First-principles data

| Compound | Space group | Functional | V/N [Å³ per atom] |
|---|---|---|---|
| Cs2FBr | R-3m | HSE06 | 37.2 |